Within r²SCAN+U, VSrO3 (space group No. 2) (at 300 K) is found to have a cubic forces at classical thermal displacements percent of harmonic of 15, a four phonon percent of heat carrying phonons scattering of 12 and a tunnelling percent of conductivity of 12. Within r²SCAN+U, InNi2SbO6 (space group No. 146) (at 600 K) is found to have a cubic forces at classical thermal displacements percent of harmonic of 20, a four phonon percent of heat carrying phonons scattering of 7 and a tunnelling percent of conductivity of 7. SnCu4P10 (space group No. 160) (at 600 K) was studied in r2SCAN meta-GGA, where its cubic forces at classical thermal displacements percent of harmonic equals 24, its four phonon percent of heat carrying phonons scattering equals 21 and its tunnelling percent of conductivity equals 18. barium hexagallate (space group No. 186) (at 300 K) was studied in r2SCAN meta-GGA, where its cubic forces at classical thermal displacements percent of harmonic equals 15, its four phonon percent of heat carrying phonons scattering equals 5 and its tunnelling percent of conductivity equals 19. magnesium nitride (space group No. 194) (at 600 K) was studied in r2SCAN meta-GGA, where its cubic forces at classical thermal displacements percent of harmonic equals 22, its four phonon percent of heat carrying phonons scattering equals 10 and its tunnelling percent of conductivity equals 13. Within r2SCAN meta-GGA, CaBiO5P (space group No. 2) (at 300 K) is found to have a cubic forces at classical thermal displacements percent of harmonic of 13, a four phonon percent of heat carrying phonons scattering of 12 and a tunnelling percent of conductivity of 11. Within r2SCAN meta-GGA, gadolinium oxyfluoride (space group No. 166) (at 300 K) is found to have a cubic forces at classical thermal displacements percent of harmonic of 15, a four phonon percent of heat carrying phonons scattering of 5 and a tunnelling percent of conductivity of 4. Within r²SCAN+rVV10, Ba2SeS (space group R-3m) (at 600 K) is found to have a cubic forces at classical thermal displacements percent of harmonic of 27, a four phonon percent of heat carrying phonons scattering of 16 and a tunnelling percent of conductivity of 5. Bi2CaS4 (space group No. 62) (at 300 K) was studied in r²SCAN+rVV10, where its cubic forces at classical thermal displacements percent of harmonic equals 20, its four phonon percent of heat carrying phonons scattering equals 7 and its tunnelling percent of conductivity equals 22. Within r²SCAN+U, CoPtRuO6 (space group P-31c) (at 300 K) is found to have a cubic forces at classical thermal displacements percent of harmonic of 15, a four phonon percent of heat carrying phonons scattering of 4 and a tunnelling percent of conductivity of 3. Within r²SCAN+rVV10, BaAgBiSe3 (space group P21/m) (at 300 K) is found to have a cubic forces at classical thermal displacements percent of harmonic of 24, a four phonon percent of heat carrying phonons scattering of 10 and a tunnelling percent of conductivity of 19. Within r2SCAN meta-GGA, RhMgAgF6 (space group No. 163) (at 300 K) is found to have a cubic forces at classical thermal displacements percent of harmonic of 19, a four phonon percent of heat carrying phonons scattering of 13 and a tunnelling percent of conductivity of 12.